PBE run on monoclinic GeSi2O6 (C2, #5), +1% biaxial strain in the (010) plane finished: volume = 13.9 Å³ per atom
PBEsol run on sulvanite-type Cu3NbS4, +2% uniaxial strain along [001], other dimensions held finished: lowest optical phonon at the zone centre (negative if imaginary) = 89.62 cm⁻¹